r2SCAN run on cubic Cu3AsS4 (space group P-43m), tellurium dopant on a copper site, substituted fraction x = 1/12 finished: energy of substitution = 2.82 eV
r²SCAN+rVV10 run on IrNiSe4 (space group C2/m), Cl substituting for Se (next to 2 Ir and 1 Ni), 1 in 24 (remark: doubtful: it includes the strain energy of another functional's geometry) finished: energy of substitution = -0.51 eV
r2SCAN run on orthorhombic RbKAuSb (rubidium potassium gold antimonide) (space group Amm2), silicon dopant on an antimony site (10-fold site), substituted fraction x = 1/8 finished: energy of substitution = 1.80 eV
PBEsol run on rhombohedral calcium hexafluoroplatinate (space group R-3), magnesium dopant on a calcium site, substituted fraction x = 1/4 finished: energy of substitution = 1.76 eV
PBEsol+D3(BJ) run on hexagonal LiBa2CuP2 (lithium barium copper phosphide) (space group P-6m2), zinc dopant on a lithium site, substituted fraction x = 1/4 (remark: doubtful: it includes the strain energy of another functional's geometry) finished: energy of substitution = 0.61 eV
r2SCAN run on orthorhombic Mg-La-Zn-In compound MgLa2Zn4In3 (space group C222), gold dopant on an indium site (4-fold site), substituted fraction x = 1/9 finished: energy of substitution = 0.07 eV
MACE-MPA-0 (machine-learned potential) run on monoclinic HgCd4S3Te2 (space group Cm), phosphorus dopant on a tellurium site (site 1 of 2), substituted fraction x = 1/6 finished: energy of substitution = 0.89 eV
r2SCAN run on monoclinic V2MgP2O10 (space group C2/m), chromium dopant on a vanadium site, substituted fraction x = 1/6 finished: energy of substitution = 2.12 eV
PBEsol run on rhombohedral CaZrP2 (calcium zirconium phosphide) (space group R-3m), scandium dopant on a zirconium site, substituted fraction x = 1/7 finished: energy of substitution = 0.34 eV
BLYP run on orthorhombic Cu2GaAlO4 (copper gallium aluminum oxide) (space group Imm2), lead dopant on a copper site (site 2 of 3), substituted fraction x = 1/8 (remark: doubtful: it includes the strain energy of another functional's geometry) finished: energy of substitution = 1.53 eV
MACE-MPA-0 (machine-learned potential) run on tetragonal MnCo4Ge6 (manganese cobalt germanide) (space group I-42m), gallium dopant on a germanium site (4-fold site), substituted fraction x = 1/18 finished: energy of substitution = -0.04 eV
HSE06 run on Ba4Mg3Zn (space group P4/mmm), In substituting for Zn, 1 in 4 (remark: doubtful) finished: energy of substitution = -0.70 eV
HSE06 run on Zn3Ga2Se6 (space group R3), Sb substituting for Se (site 1 of 4), 1 in 18 (remark: doubtful: it includes the strain energy of another functional's geometry) finished: energy of substitution = 2.70 eV
HSE06 run on monoclinic Ga7As5Sb2 (space group Cm), tellurium dopant on an antimony site (site 1 of 2), substituted fraction x = 1/6 (remark: doubtful) finished: energy of substitution = 0.42 eV
PET-OMat-S (machine-learned potential) run on beta-NaFeO2-type zinc germanium nitride, niobium dopant on a zinc site, substituted fraction x = 1/8 finished: energy of substitution = 2.42 eV
MACE-MPA-0 (machine-learned potential) run on tetragonal Cr-Ni compound CrNi7 (space group P4/mmm), vanadium dopant on a chromium site, substituted fraction x = 1/4 finished: energy of substitution = -0.93 eV
r²SCAN+D3(BJ) run on In3Ga3As4Sb2 (space group Pmm2), Sn substituting for Sb (next to 4 In), 1 in 4 (remark: doubtful) finished: energy of substitution = 0.66 eV
r2SCAN run on wurtzite InP (space group P63mc), Hg substituting for In, 1 in 24 (remark: doubtful) finished: energy of substitution = 1.80 eV
r2SCAN run on Ta3W2 (space group I4/mmm), Nb substituting for W, 1 in 10 finished: energy of substitution = 0.28 eV
LDA run on monoclinic Al2InB2As5 (space group Cm), lead dopant on an aluminum site (site 2 of 2), substituted fraction x = 1/6 (remark: doubtful: it includes the strain energy of another functional's geometry) finished: energy of substitution = 2.45 eV
PBEsol run on trigonal Au-Cu-In-Sn compound AuCuInSn3 (space group P3m1), bismuth dopant on a tin site (site 4 of 6), substituted fraction x = 1/18 finished: energy of substitution = 0.27 eV
LDA run on trigonal In3Ga5Sb8 (indium gallium antimonide) (space group P3m1), lead dopant on a gallium site (site 1 of 5), substituted fraction x = 1/15 (remark: doubtful: it includes the strain energy of another functional's geometry) finished: energy of substitution = 0.75 eV
LDA run on cubic TaIrSi (tantalum iridium silicide) (space group F-43m), osmium dopant on an iridium site, substituted fraction x = 1/16 (remark: doubtful: it includes the strain energy of another functional's geometry) finished: energy of substitution = 1.58 eV
r2SCAN run on SrAgO2 (space group P4/mmm), N substituting for O, 1 in 16 finished: energy of substitution = 4.71 eV